Calculated properties

Q: What does r2SCAN with half a core hole give for an O atom (neighbours Zn at 1.99 Å (which has 5 O), Zn at 2.04 Å (4 O), Zn at 2.08 Å (4 O), In at 2.19 Å (6 O)) in amorphous In-Zn-O with In:Zn = 1:3 (pristine, quenched model 4, 1 eV broadening, energies calibrated against the measured ZnO peak) (remark: such values missed their lab check; a learned potential made the glass)?
A: The X-ray absorption onset E_onset at the O K edge (0.25 Mb criterion) is 531.40 eV, the O K-edge XAS centroid (528–548 eV) is 538.77 eV, the oxygen K-edge absorption peak energy (1st of 3 peaks) is 533.4 eV, the O K-edge NEXAFS peak energy (2nd peak out of 3) is 536.9 eV and the photon energy at the 3rd of 3 O K-edge absorption maxima is 544.9 eV.

Task: estimate the LAK with a full core hole on r2SCAN geometries result for an O atom (neighbours Zn at 1.98 Å (which has 4 O), In at 2.13 Å (6 O), Ga at 2.18 Å (5 O), In at 2.20 Å (6 O)) in InGaZnO₄ quenched into the amorphous state at 3 K ps⁻¹ (pristine, quenched model 1, 1 eV broadening, energies calibrated against the measured ZnO peak) (remark: such values missed their lab check; a learned potential made the glass).
Answer: X-ray absorption onset E_onset at the O K edge (0.25 Mb criterion) 532.11 eV, O K-edge XAS centroid (528–548 eV) 538.18 eV, oxygen K-edge absorption peak energy (1st of 2 peaks) 533.8 eV and O K-edge NEXAFS peak energy (2nd peak out of 2) 538.5 eV

Q: What does r2SCAN with a full core hole give for an O atom (neighbours Ga at 1.85 Å (which has 4 O), Zn at 1.94 Å (4 O), Zn at 1.99 Å (5 O)) in In-Ga-Zn oxide (amorphous, 5:1:6 metal atomic ratio) (pristine, quenched model 2, 1 eV broadening, energies calibrated against the measured ZnO peak) (remark: such values missed their lab check; a learned potential made the glass)?
A: The X-ray absorption onset E_onset at the O K edge (0.25 Mb criterion) is 532.39 eV, the O K-edge XAS centroid (528–548 eV) is 538.29 eV, the oxygen K-edge absorption peak energy (1st of 2 peaks) is 534.8 eV and the O K-edge NEXAFS peak energy (2nd peak out of 2) is 539.1 eV.